Calculations on CsYCdI6 (space group P312) with r2SCAN meta-GGA yield a formation energy of -1.5 eV per atom. With r2SCAN meta-GGA, we obtain for MgCd2HgTe4 (space group P-42m) a formation energy of -0.6 eV per atom. With DFT (PBEsol), we obtain for cubic Cd₄SnSiO₈ (space group F4̄3m, #216) a formation energy of -1.5 eV per atom. Calculations on hexagonal YPdAs (space group P6₃mc, #186) with RPA@r2SCAN yield a formation energy of -1.3 eV per atom. With HSE06 hybrid DFT, we obtain for orthorhombic Mg₃Zn₂Cu (space group Cmmm, #65) a formation energy of -0.1 eV per atom. Calculations on rhombohedral Li₄CaSb₂ (space group R3̄m, #166) with GAM (remark: doubtful: it includes the strain energy of another functional's geometry) yield a formation energy of -0.4 eV per atom. With rSCAN, we obtain for Mo2Sn3Sb (space group Fmm2) (remark: doubtful: it includes the strain energy of another functional's geometry) a formation energy of 0.0 eV per atom. Calculations on orthorhombic In₄NSb₃ (space group Pmm2, #25) with DFT (PBEsol) yield a formation energy of 0.1 eV per atom. With DFT-LDA, we obtain for monoclinic ordered Mg₀.₅Hg₀.₅S (space group Cm, #8) a formation energy of -0.9 eV per atom. With HSE06 hybrid DFT, we obtain for orthorhombic V₃Pd (space group Cmmm, #65) (remark: doubtful: it includes the strain energy of another functional's geometry) a formation energy of -0.2 eV per atom. Calculations on trigonal Li₂SrPbAs₂ (space group P3̄m1, #164) with SevenNet-l3i5 (machine-learned potential) yield a formation energy of -0.7 eV per atom. With HSE06 hybrid DFT, we obtain for orthorhombic ordered Ga₀.₃₇₅Al₀.₆₂₅ (space group Cmmm, #65) (remark: doubtful: it relaxed to a cell whose proportions differ from the given one's by over 8%) a formation energy of 0.0 eV per atom. Calculations on tetragonal Ca₃Sc₂O₇ (space group I4/mmm, #139) with optPBE-vdW yield a formation energy of -3.0 eV per atom. Experiment gives TaB2 (hexagonal, P6/mmm) a formation enthalpy of -209.2 kJ/mol (298 K). Calculations on tetragonal TaB₂ (tantalum diboride) (space group I4₁/amd, #141) with vdW-DF3-opt2 yield a formation energy of -0.6 eV per atom. With r2SCAN meta-GGA, we obtain for monoclinic MgZn₅CdS₇ (space group Cm, #8) a formation energy of -1.1 eV per atom. With rSCAN, we obtain for monoclinic BaOBr (space group C2/m, #12) (remark: doubtful: it includes the strain energy of another functional's geometry) a formation energy of -2.2 eV per atom. Calculations on rhombohedral Sr₅Mg (space group R32, #155) with r2SCAN meta-GGA yield a formation energy of 0.1 eV per atom. With PET-OMat-S (machine-learned potential), we obtain for Ba2FeLi (space group R3m) (remark: not the ground state) a formation energy of 0.4 eV per atom. With HSE06 hybrid DFT, we obtain for TiAg2In (space group P4mm) a formation energy of 0.0 eV per atom. With r2SCAN meta-GGA, we obtain for Fr2GeCl4 (space group I4/mmm) a formation energy of -1.7 eV per atom. Calculations on tetragonal Mn₄Pt₃Ni (space group P4/mmm, #123) with DFT (PBEsol) yield a formation energy of -0.2 eV per atom. Calculations on rhombohedral Ba₂AuN (space group R3m, #160) with r2SCAN meta-GGA yield a formation energy of -0.7 eV per atom. With PET-OMAD-S (machine-learned potential), we obtain for rhombohedral Be₂Zn₃S₂Se₃ (space group R3m, #160) a formation energy of -0.8 eV per atom. With r2SCAN meta-GGA, we obtain for rhombohedral Sr₄N₂HI (space group R3̄m, #166) a formation energy of -1.1 eV per atom.